bare Cu(111), surface Cu atom (bonded to 9 Cu, and to I of the adsorbate; level with the adsorbate-free surface's top heavy atom; one of 8 alike) beside reacted GaI3 (split into GaI (on Cu) and 2 × I (on Cu)), coverage 1.14 per nm² / r2SCAN+rVV10 (remark: other products may be lower) / smallest bonded Cu–Cu distance 2.48 angstrom / length of the longest copper–copper bond 2.57 angstrom / Cu–I bond length to the adsorbate 2.68 angstrom